At the rev-vdW-DF2 level, the Si-terminated HfSi(210) slab with HfBr3 adsorbed (bulk axes b < c < a) shows a ΔZPE of adsorption of 0.02 eV, a sum of net atomic Bader charges over the adsorbate of -0.21 e, a ΔΦ_ads at an area of 1.07 nm² per adsorbate of -0.05 eV and a highest-frequency harmonic mode of the adsorbate of 209 cm^-1. At the rev-vdW-DF2 level, NH3 adsorbed on Al-terminated θ-CuAl2(001) shows a ΔZPE of adsorption of 0.1 eV, a sum of net atomic Bader charges over the adsorbate of -0.08 e, a ΔΦ_ads at an area of 1.46 nm² per adsorbate of -0.56 eV and a highest-frequency harmonic mode of the adsorbate of 3416 cm^-1. According to rev-vdW-DF2, CH2CO on Si-terminated CoSi2(111) has a ΔZPE of adsorption of 0.09 eV, a sum of net atomic Bader charges over the adsorbate of -1.24 e, a ΔΦ_ads at an area of 1.12 nm² per adsorbate of -0.26 eV and a highest-frequency harmonic mode of the adsorbate of 3047 cm^-1. According to rev-vdW-DF2, NH3 adsorbed on C49 TiSi2(021) with Si termination (a < c < b setting) has a ΔZPE of adsorption of 0.11 eV, a sum of net atomic Bader charges over the adsorbate of 0.02 e, a ΔΦ_ads at an area of 1.36 nm² per adsorbate of -0.51 eV and a highest-frequency harmonic mode of the adsorbate of 3419 cm^-1. According to rev-vdW-DF2, AlH3(N(CH3)3) adsorbed on Al-terminated Al3Ti(110) has a ΔZPE of adsorption of 0.02 eV, a sum of net atomic Bader charges over the adsorbate of -1.18 e, a ΔΦ_ads at an area of 1.4 nm² per adsorbate of -1.03 eV and a highest-frequency harmonic mode of the adsorbate of 3055 cm^-1. According to rev-vdW-DF2, I atom adsorbed on the Al/Ir-terminated (110) surface of IrAl has a ΔZPE of adsorption of 0.01 eV, a sum of net atomic Bader charges over the adsorbate of -0.21 e, a ΔΦ_ads at an area of 1.02 nm² per adsorbate of -0.25 eV and a highest-frequency harmonic mode of the adsorbate of 117 cm^-1. At the rev-vdW-DF2 level, CH2CHCCH adsorbed on the Al/Rh-terminated RhAl(110) surface shows a ΔZPE of adsorption of 0.04 eV, a sum of net atomic Bader charges over the adsorbate of -1.08 e, a ΔΦ_ads at an area of 1.01 nm² per adsorbate of -0.61 eV and a highest-frequency harmonic mode of the adsorbate of 3052 cm^-1. According to rev-vdW-DF2, SiBr3CH3 on Si-terminated NbSi2(10-12) has a ΔZPE of adsorption of 0.01 eV, a sum of net atomic Bader charges over the adsorbate of -0.01 e, a ΔΦ_ads at an area of 1.53 nm² per adsorbate of -0.39 eV and a highest-frequency harmonic mode of the adsorbate of 3033 cm^-1. At the rev-vdW-DF2 level, Ir(211) with adsorbed cyclo-C(CHCH3)CHCHCHCH shows a ΔZPE of adsorption of 0.02 eV, a sum of net atomic Bader charges over the adsorbate of -0.09 e, a ΔΦ_ads at an area of 1.09 nm² per adsorbate of -1.04 eV and a highest-frequency harmonic mode of the adsorbate of 3119 cm^-1. According to rev-vdW-DF2, CH3NCH2 on Co(0001) has a ΔZPE of adsorption of 0.01 eV, a sum of net atomic Bader charges over the adsorbate of -0.49 e, a ΔΦ_ads at an area of 0.85 nm² per adsorbate of -0.91 eV and a highest-frequency harmonic mode of the adsorbate of 2979 cm^-1. According to rev-vdW-DF2, N2H4 adsorbed on Mo/N-terminated β-Mo2N(001) has a ΔZPE of adsorption of 0.08 eV, a sum of net atomic Bader charges over the adsorbate of 0.04 e, a ΔΦ_ads at an area of 1.08 nm² per adsorbate of -0.93 eV and a highest-frequency harmonic mode of the adsorbate of 3372 cm^-1. According to rev-vdW-DF2, SiH4 on Ni(111) (remark: some starts fell apart, so it may be short-lived) has a ΔZPE of adsorption of -0.09 eV, a sum of net atomic Bader charges over the adsorbate of 0.19 e, a ΔΦ_ads at an area of 0.85 nm² per adsorbate of -0.47 eV and a highest-frequency harmonic mode of the adsorbate of 2167 cm^-1. According to rev-vdW-DF2, CH3CHO adsorbed on Mo(110) has a ΔZPE of adsorption of 0.01 eV, a sum of net atomic Bader charges over the adsorbate of -0.97 e, a ΔΦ_ads at an area of 1.12 nm² per adsorbate of -0.33 eV and a highest-frequency harmonic mode of the adsorbate of 3023 cm^-1. According to rev-vdW-DF2, the Si-terminated TiSi(210) slab with SiBr2I2 adsorbed (bulk axes b < c < a) (remark: an adsorbate has partly split; some starts fell apart, so it may be short-lived) has a ΔZPE of adsorption of -0.01 eV, a sum of net atomic Bader charges over the adsorbate of -0.94 e, a ΔΦ_ads at an area of 0.97 nm² per adsorbate of 0.38 eV and a highest-frequency harmonic mode of the adsorbate of 389 cm^-1. At the rev-vdW-DF2 level, CH3NCO on Cu(111) shows a ΔZPE of adsorption of 0 eV, a sum of net atomic Bader charges over the adsorbate of -0.57 e, a ΔΦ_ads at an area of 0.9 nm² per adsorbate of 0.09 eV and a highest-frequency harmonic mode of the adsorbate of 3015 cm^-1. At the rev-vdW-DF2 level, SiH4 adsorbed on Si-terminated TaSi2(10-12) (remark: some starts fell apart, so it may be short-lived) shows a ΔZPE of adsorption of 0.02 eV, a sum of net atomic Bader charges over the adsorbate of -0.52 e, a ΔΦ_ads at an area of 1.53 nm² per adsorbate of -0.12 eV and a highest-frequency harmonic mode of the adsorbate of 2087 cm^-1. At the rev-vdW-DF2 level, Al(CH3)2Cl on Ru(0001) (remark: some starts fell apart, so it may be short-lived) shows a ΔZPE of adsorption of -0.02 eV, a sum of net atomic Bader charges over the adsorbate of 0.26 e, a ΔΦ_ads at an area of 1.02 nm² per adsorbate of -0.72 eV and a highest-frequency harmonic mode of the adsorbate of 3010 cm^-1. According to rev-vdW-DF2, AlH2I adsorbed on the Al/Co-terminated CoAl(110) surface (remark: some starts fell apart, so it may be short-lived) has a ΔZPE of adsorption of 0 eV, a sum of net atomic Bader charges over the adsorbate of 0.34 e, a ΔΦ_ads at an area of 0.91 nm² per adsorbate of 0.04 eV and a highest-frequency harmonic mode of the adsorbate of 1775 cm^-1. At the rev-vdW-DF2 level, Rh(C2H4)2(acac) on Rh(111) (acac: acetylacetonate) shows a ΔZPE of adsorption of -0.06 eV, a sum of net atomic Bader charges over the adsorbate of -0.38 e, a ΔΦ_ads at an area of 1.57 nm² per adsorbate of -1.03 eV and a highest-frequency harmonic mode of the adsorbate of 3113 cm^-1. At the rev-vdW-DF2 level, SiH4 adsorbate on Ni-terminated δ-Ni2Si(100) (lattice axes b < a < c) shows a ΔZPE of adsorption of 0.02 eV, a sum of net atomic Bader charges over the adsorbate of 0.03 e, a ΔΦ_ads at an area of 1.05 nm² per adsorbate of 0.08 eV and a highest-frequency harmonic mode of the adsorbate of 2132 cm^-1. At the rev-vdW-DF2 level, SiI3OC(CH3)(CHC(CH3)(O)) adsorbed on Si-terminated IrSi(011) (axes b < a < c) (remark: a lower, chelated state may have been missed) shows a ΔZPE of adsorption of -0.01 eV, a sum of net atomic Bader charges over the adsorbate of -1.22 e, a ΔΦ_ads at an area of 1.57 nm² per adsorbate of -0.42 eV and a highest-frequency harmonic mode of the adsorbate of 3084 cm^-1. At the rev-vdW-DF2 level, CO adsorbed on Si-terminated NiSi2(111) shows a ΔZPE of adsorption of 0.05 eV, a sum of net atomic Bader charges over the adsorbate of -0.50 e, a ΔΦ_ads at an area of 1.15 nm² per adsorbate of -0.01 eV and a highest-frequency harmonic mode of the adsorbate of 1951 cm^-1. According to rev-vdW-DF2, SiI2 adsorbed on the Co/Si-terminated CoSi(100) surface (remark: some starts fell apart, so it may be short-lived) has a ΔZPE of adsorption of 0.03 eV, a sum of net atomic Bader charges over the adsorbate of -0.07 e, a ΔΦ_ads at an area of 1.17 nm² per adsorbate of 0.04 eV and a highest-frequency harmonic mode of the adsorbate of 311 cm^-1. According to rev-vdW-DF2, MoH2Cp2 adsorbed on Si-terminated Mo5Si3(110) has a ΔZPE of adsorption of 0 eV, a sum of net atomic Bader charges over the adsorbate of 0.12 e, a ΔΦ_ads at an area of 1.68 nm² per adsorbate of -1.35 eV and a highest-frequency harmonic mode of the adsorbate of 3186 cm^-1.